DFT results

r²SCAN+rVV10 gives an isolated Hf adatom at the A-type step (square microfacet) of Au(111) (remark: the adatom is metastable, as it's lower once it enters or rearranges the surface) a distance to the nearest Au atom at the step's foot of 2.61 Å, a Bader atomic charge at the step foot of 1.82 e and a magnitude of the Hirshfeld spin moment at the step's foot of 0.00 Bohr magnetons.